First-principles data

With PBE0-D3(BJ)//ωB97X-D3(BJ), we obtain for an intermediate of the gas-phase ligand exchange Rh(acac)(cod) + SiH2Cl2 → RhH(cod) + SiHCl2OC(CH3)(CHC(CH3)(O)) (singlet, whose only reacting bonds are the old Rh-O and the new Rh-H, off the path; acac: acetylacetonate, cod: 1,5-cyclooctadiene) (remark: not checked against measurements) an enthalpy at 298 K relative to the separated reactants of -22.2 kJ/mol. Calculations on the entrance-channel complex of the gas-phase Nb(CH3)3Cl2 + O → Nb(CH2)(CH3)2Cl2 + OH abstraction (triplet) with PBE0-D3(BJ)//ωB97X-D3(BJ) (remark: not checked against measurements) yield an enthalpy at 298 K relative to the separated reactants of -293.9 kJ/mol. With ωB97M-V//ωB97X-D3(BJ), we obtain for the reactant complex of the gas-phase abstraction Ga(C2H5)3 + CF3 → Ga(CH3CH)(C2H5)2 + CHF3 (doublet) (remark: not checked against measurements) an enthalpy at 298 K relative to the separated reactants of -77.9 kJ/mol. With ωB97M-V//ωB97X-D3(BJ), we obtain for the reactant complex of the gas-phase abstraction Rh(EtCp)(CO)2 + OH → Rh(cyclo[C(CHCH3)CHCHCHCH])(CO)2 + H2O (doublet) (remark: not checked against measurements) an enthalpy at 298 K relative to the separated reactants of -74.6 kJ/mol. Calculations on an intermediate complex in the ligand exchange ReF6 + AlH3 → ReHF5 + AlH2F in the gas phase (doublet, with both the old and the new bonds) with PW6B95-D3(BJ)//ωB97X-D3(BJ) (remark: not checked against measurements; strong spin-orbit coupling is left out) yield an enthalpy at 298 K relative to the separated reactants of -122.4 kJ/mol. With ωB97M-V//ωB97X-D3(BJ), we obtain for the reactant complex of the gas-phase reaction Ru(acac)2(CO) + C6H5OH → RuH(OC6H5)(acac)2(CO) (singlet; second reactant: a molecular model of a phenolic hydroxyl; surface modeled: an oxidised carbon mask, or a resist; acac: acetylacetonate) (remark: not checked against measurements) an enthalpy at 298 K relative to the separated reactants of -87.5 kJ/mol. With PW6B95-D3(BJ)//ωB97X-D3(BJ), we obtain for the product complex of the gas-phase reaction Ru(C2H5)Cp(CO)2 + SiH(OSiH3)3 → RuH(C2H5)(CO)2 + Si(OSiH3)3(cyclo[CHCHCHCHCH]) (singlet; second reactant: a molecular model of a hydride; surface modeled: silica) (remark: not checked against measurements) an enthalpy at 298 K relative to the separated reactants of 80.6 kJ/mol. With ωB97M-V//ωB97X-D3(BJ), we obtain for an intermediate of the gas-phase ligand exchange Ru(CH3)Cp(CO)2 + GeH4 → RuHCp(CO)2 + GeH3CH3 (singlet, whose only reacting bonds are the old Ru-C and the new Ru-H) (remark: not checked against measurements) an enthalpy at 298 K relative to the separated reactants of 178.6 kJ/mol. With PBE0-D3(BJ)//ωB97X-D3(BJ), we obtain for the product complex of the gas-phase abstraction MoBr4 + SiCl3 → MoBr3 + SiBrCl3 (quartet) (remark: not checked against measurements) an enthalpy at 298 K relative to the separated reactants of -108.9 kJ/mol. With ωB97M-V//ωB97X-D3(BJ), we obtain for the pre-reactive complex for the protonolysis reaction Al(CH3)2(NH2) + NH3 → Al(CH3)(NH2)2 + CH4 in the gas phase (singlet) (remark: not checked against measurements) an enthalpy at 298 K relative to the separated reactants of -82.5 kJ/mol. Calculations on the pre-reactive complex for the protonolysis reaction W(OH)2Cl3 + H2O → W(OH)3Cl2 + HCl in the gas phase (doublet) with ωB97M-V//ωB97X-D3(BJ) (remark: not checked against measurements; strong spin-orbit coupling is left out) yield an enthalpy at 298 K relative to the separated reactants of -69.3 kJ/mol. Calculations on the reactant complex of the gas-phase oxidative addition Rh(acac) + SiHCl3 → RhH(SiCl3)(acac) (triplet; acac: acetylacetonate) with ωB97M-V//ωB97X-D3(BJ) (remark: not checked against measurements; a ground state's spin is unsure) yield an enthalpy at 298 K relative to the separated reactants of -65.5 kJ/mol. Calculations on an intermediate of the gas-phase ligand exchange Hf(N(CH3)2)3Cp + BH3 → HfH(N(CH3)2)2Cp + BH2N(CH3)2 (singlet, with both the old and the new bonds) with r2SCAN-D4//ωB97X-D3(BJ) (remark: not checked against measurements) yield an enthalpy at 298 K relative to the separated reactants of -194.3 kJ/mol. With r2SCAN-D4//ωB97X-D3(BJ), we obtain for the reactant complex of the gas-phase abstraction AlH(CH3)2 + O → AlH(CH2)(CH3) + OH (triplet) (remark: not checked against measurements) an enthalpy at 298 K relative to the separated reactants of -196.2 kJ/mol. Calculations on the gas-phase SnH3Cl + AlH3 ligand-exchange product complex before dissociation into SnH4 and AlH2Cl (singlet) with r2SCAN-D4//ωB97X-D3(BJ) (remark: not checked against measurements) yield an enthalpy at 298 K relative to the separated reactants of -111.2 kJ/mol. Calculations on the product complex (PC) for SiH3N(CH3)2 + H2O2 → SiH3OOH + HN(CH3)2 (protolysis, gas phase) (singlet) with PBE0-D3(BJ)//ωB97X-D3(BJ) (remark: not checked against measurements) yield an enthalpy at 298 K relative to the separated reactants of -71.5 kJ/mol. Calculations on an intermediate complex in the ligand exchange WO(CH3)2F2 + Al(CH3)3 → WO(CH3)3F + Al(CH3)2F in the gas phase (singlet, with both the old and the new bonds) with PBE0-D3(BJ)//ωB97X-D3(BJ) (ωB97X-V for some structures) (remark: not checked against measurements) yield an enthalpy at 298 K relative to the separated reactants of -93.7 kJ/mol. With r2SCAN-D4//ωB97X-D3(BJ), we obtain for the pre-reactive complex for the protonolysis reaction Ga(CH3)(NH2)2 + NH3 → Ga(NH2)3 + CH4 in the gas phase (singlet) (remark: not checked against measurements) an enthalpy at 298 K relative to the separated reactants of -59.7 kJ/mol. Calculations on the gas-phase SnH3(CH3) + AlH3 ligand-exchange product complex before dissociation into SnH4 and AlH2(CH3) (singlet) with PW6B95-D3(BJ)//ωB97X-D3(BJ) (remark: not checked against measurements) yield an enthalpy at 298 K relative to the separated reactants of -48.9 kJ/mol. With ωB97M-V//ωB97X-D3(BJ), we obtain for the product complex of the gas-phase ligand exchange W(CH3)3F3 + Al(CH3)3 → W(CH3)4F2 + Al(CH3)2F (singlet) (remark: not checked against measurements) an enthalpy at 298 K relative to the separated reactants of -165.2 kJ/mol. With PW6B95-D3(BJ)//ωB97X-D3(BJ), we obtain for the product complex of the gas-phase ligand exchange Cu(acac)2 + BCl3 → Cu(acac)Cl + BCl2OC(CH3)(CHC(CH3)(O)) (doublet; acac: acetylacetonate) (remark: not checked against measurements) an enthalpy at 298 K relative to the separated reactants of -131.9 kJ/mol. With PW6B95-D3(BJ)//ωB97X-D3(BJ), we obtain for the reactant complex of the gas-phase protolysis MoH2(EtCp)2 + HCl → MoH2(EtCp)Cl + EtCpH (singlet; EtCpH: 1-ethylcyclopentadiene) (remark: not checked against measurements) an enthalpy at 298 K relative to the separated reactants of -36.2 kJ/mol. Calculations on the encounter complex for gas-phase conversion of Zr(C2H5)F3 and Zn(C2H5)2 into Zr(C2H5)2F2 and Zn(C2H5)F by ligand exchange (singlet) with ωB97M-V//ωB97X-D3(BJ) (remark: not checked against measurements) yield an enthalpy at 298 K relative to the separated reactants of -20.5 kJ/mol. With PW6B95-D3(BJ)//ωB97X-D3(BJ), we obtain for the reactant complex of the gas-phase ligand exchange HfHCl3 + AlH3 → HfH2Cl2 + AlH2Cl (singlet) (remark: not checked against measurements) an enthalpy at 298 K relative to the separated reactants of -162.4 kJ/mol. With ωB97M-V//ωB97X-D3(BJ), we obtain for the gas-phase ReF6 + TiCl4 ligand-exchange product complex before dissociation into ReClF5 and TiCl3F (doublet) (remark: not checked against measurements; strong spin-orbit coupling is left out) an enthalpy at 298 K relative to the separated reactants of -26.7 kJ/mol. With r2SCAN-D4//ωB97X-D3(BJ), we obtain for the reactant complex of the gas-phase protolysis Ta(CH3)3Cl2 + CH3SH → Ta(CH3S)(CH3)3Cl + HCl (singlet) (remark: not checked against measurements) an enthalpy at 298 K relative to the separated reactants of -20.3 kJ/mol. With ωB97M-V//ωB97X-D3(BJ), we obtain for the reactant complex of the gas-phase oxidative addition Ru(CH3)Cp(CO) + H2O → RuH(CH3)Cp(OH)(CO) (singlet) (remark: not checked against measurements) an enthalpy at 298 K relative to the separated reactants of -64.7 kJ/mol. With r2SCAN-D4//ωB97X-D3(BJ), we obtain for the reactant complex of the gas-phase oxidative addition WCp2 + N2H4 → W(NH2)2Cp2 (triplet) (remark: not checked against measurements; strong spin-orbit coupling is left out) an enthalpy at 298 K relative to the separated reactants of -16.1 kJ/mol. Calculations on the encounter complex for gas-phase conversion of Ta(CH3)Cl4 and Al(CH3)3 into Ta(CH3)2Cl3 and Al(CH3)2Cl by ligand exchange (singlet) with PBE0-D3(BJ)//ωB97X-D3(BJ) (remark: not checked against measurements) yield an enthalpy at 298 K relative to the separated reactants of -28.7 kJ/mol. With r2SCAN-D4//ωB97X-D3(BJ), we obtain for the gas-phase ZrHF3 + SiH4 ligand-exchange product complex before dissociation into ZrH2F2 and SiH3F (singlet) (remark: not checked against measurements) an enthalpy at 298 K relative to the separated reactants of 74.0 kJ/mol. With ωB97M-V//ωB97X-D3(BJ), we obtain for the product complex of the gas-phase ligand exchange Ti(N(CH3)2)3Cp + AlCl3 → Ti(N(CH3)2)3Cl + AlCpCl2 (singlet) (remark: not checked against measurements) an enthalpy at 298 K relative to the separated reactants of -51.9 kJ/mol. Calculations on an intermediate of the gas-phase ligand exchange NbHCl4 + BH3 → NbH2Cl3 + BH2Cl (singlet, with both the old and the new bonds) with PBE0-D3(BJ)//ωB97X-D3(BJ) (remark: not checked against measurements) yield an enthalpy at 298 K relative to the separated reactants of -89.3 kJ/mol.